Simulation summary

* OH-terminated amorphous HfO2 (6.7 OH nm⁻²), reaction SiH3(nBu) → SiH2(nBu)* + H* (with one of the surface's OH pulled off it and onto the Si in the product's settled form, so that the unit has no bond to the surface; SiH3(nBu) = butylsilane), at a gas pressure of 10 Pa, in a 1.19 nm² simulation cell: transition-state theory on ωB97M-V//r²SCAN+rVV10 (remark: r2SCAN+rVV10 missed its lab check on sticking probabilities; one patch of a glass that a learned potential made; with estimated vibrations) log10 of the first-order rate constant for reaction of the adsorbed species, in s⁻¹, at 250 °C 1.9
* bare TiN(100), reaction [C5H7O2]* + MoF6 → F* + [C5H7O2]MoF5* at a full inhibitor layer of acetylacetone (enol) (bound by Hacac → C5H7O2* + ½ H2; 3.4 per nm²), 1.78 nm² cell, gas at 10 Pa: transition-state theory on rev-vdW-DF2//r²SCAN+rVV10 (remark: not checked against measurements; each molecule is taken to wait as the bound ion; from a constrained structure, not a true saddle; its electronic state is in doubt; the adsorbed precursor is ionized, so this holds only at about one per cell; with estimated vibrations) log10 of the first-order rate constant for reaction of the adsorbed species, in s⁻¹, at 400 °C -13.0
* methylated amorphous SiO2 with 2.8 × 10¹⁴ Si-CH3/cm² and 1.4 × 10¹⁴ OH/cm² (SiOCH model), reaction Ru(acac)2(CO)2 → Ru(acac)2(CO)* + CO (Ru(acac)2(CO)2 = bis(acetylacetonato)dicarbonylruthenium) at a full inhibitor layer of acetic acid (bound by AcOH + OH* → C2H3O2* + H2O; 0.7 per nm²), at a gas pressure of 10 Pa, in a 1.45 nm² simulation cell: transition-state theory on ωB97M-V//r²SCAN+rVV10 (remark: not checked against measurements; crowded by its periodic images; one patch of a glass that a learned potential made; the slab may have a lower form; with estimated vibrations) log10 of the first-order rate constant for reaction of the adsorbed species, in s⁻¹, at 250 °C -4.7
* clean W(110), reaction HfCp(OMe)3 → Hf(C5H5)(OMe)2* + OMe* (HfCp(OMe)3 = (cyclopentadienyl)trimethoxohafnium) at a full inhibitor layer of butanethiol (bound by BuSH → C4H9S* + ½ H2; 6.1 per nm²), at a gas pressure of 10 Pa, in a 1.48 nm² simulation cell: transition-state theory on optB88-vdW//r²SCAN+rVV10 (remark: not checked against measurements; from a constrained structure, not a true saddle; the inhibitors move aside, over an unknown barrier; with estimated vibrations) log10 of the first-order rate constant for reaction of the adsorbed species, in s⁻¹, at 250 °C -66.8
* bare Ru(0001), reaction CCTBA → C12H9Co2O6* + H* (by C-H scission; CCTBA = dicobalt hexacarbonyl tert-butylacetylene) at a full inhibitor layer of butanethiol (bound by BuSH → C4H9S* + ½ H2; 5.7 per nm²), 1.57 nm² cell, gas at 10 Pa: transition-state theory on r²SCAN+rVV10 (remark: not checked against measurements; a surface atom is drawn up, over an unknown barrier; from a constrained structure, not a true saddle; with estimated vibrations) log10 of the first-order rate constant for reaction of the adsorbed species, in s⁻¹, at 250 °C -49.3